DFT results

1. bare β-Ga2O3(010), ordered monolayer of the amine C8H19N (R-NH2 → RNH2*, R = octyl), packing density 1.46 molecules/nm², 1 per supercell: rev-vdW-DF2 (remark: not checked against measurements; the uncoated surface has a lower, rebuilt form) reaction energy per molecule (from the uncoated surface and the gas, negative if favourable) -2.62 eV, reaction energy per area (from the uncoated surface and the gas, negative if favourable) -3.8 eV/nm²
2. short-circuited Ni(001)/Hf0.5Zr0.5O2(001)/Ni(001) capacitor with the film in the ferroelectric Pca2_1 phase, 8-cation-layer film, cation-ordered, fcc Ni electrodes strained to the film's lattice, monodomain, sharp interfaces, polarization referenced to the cubic fluorite phase: PBEsol on r2SCAN+rVV10 geometries (remark: not checked against measurements) out-of-plane electric field in the film (negative if it opposes the polarization) 2.5 MV/cm
3. a Ga dangling bond (backed by three N) near the interface of HfO2 on GaN(0001), 0.7 Å into the GaN from interface 1, the Ga face, (0001), of GaN against HfO2, total charge 0, reaction: Ga• + H2O → Ga-OH + H: r2SCAN (remark: one path at one site in one model; the released atom ends up bonded, not free; a doubtful saddle; no saddle lies above both ends; not checked against measurements) energy of the transition state relative to the neutral dangling bond alone and H2O in the gas 0.21 eV
4. (0001) slab in vacuum with 10 cation layers cleaved from bulk wurtzite ZnO (space group P6_3mc), 2×2 slab, positive and negative faces covered with OH⁻ and H⁺, respectively, at 2 per 36 Å² each: r2SCAN+rVV10 (remark: not checked against measurements) surface energy (mean of both faces, relative to the crystal and free H2O at 0 K) 0.61 J/m2, energy relative to the bulk wurtzite (P63mc) phase and free H2O at 0 K 69.4 meV per cation, energy change from the bare film (per pair of charges put on the faces, taking up H2O, negative if favorable) -3.474 eV
5. WBr5* dissociation into WBr4* and Br* on the Si-terminated (112) surface of tetragonal WSi2 with 7.2 preadsorbed H atoms per nm², slab area 1.24 × 10⁻¹⁴ cm² per cell: r2SCAN+rVV10//rev-vdW-DF2 (remark: the same calculation in rev-vdW-DF2 missed its lab check on clean surfaces' barriers; the layer rearranges into a higher form than its reference, and a lower one may exist; the top lies below the separated reactants or products) activation barrier from the adsorbed reactant -0.31 eV, energy of the transition state less that on the clean surface, both relative to the gas 1.50 eV
6. the gas-phase insertion NbH3Cp2 + SiF2 → NbH2(SiHF2)Cp2: PW6B95-D3(BJ)//ωB97X-D3(BJ) (remark: the same calculation in ωB97M-V missed its lab check on activation energies) activation enthalpy at 298 K (from separated reactants, singlet path) -23.8 kJ/mol
7. amorphous In-Ga oxide (In:Ga = 1:2), O atom (bonded to 2 In and 2 Ga; 3.36 Å from the defect) at interstitial H (charge +1; as a hydroxyl; nearest metals Ga at 2.4 Å, In at 2.6 Å, In at 2.7 Å, In at 2.9 Å and Ga at 3.1 Å): r2SCAN (remark: not checked against measurements; a learned potential made the glass; without the cell's charged background, about 0.2 eV higher per unit of positive charge; with the core hole its sign may differ) initial-state O 1s binding-energy shift (relative to its element's mean in the defect-free film) -0.04 eV, initial-state O 1s binding-energy shift (relative to the same atom without the defect) 0.15 eV
8. the reactant complex of the gas-phase ligand exchange Ti(N(CH3)2)3Cp + Zn(C2H5)2 → Ti(N(CH3)2)2(C2H5)Cp + Zn(N(CH3)2)(C2H5), singlet: PW6B95-D3(BJ)//ωB97X-D3(BJ) (remark: not checked against measurements) enthalpy at 298 K relative to the separated reactants -39.0 kJ/mol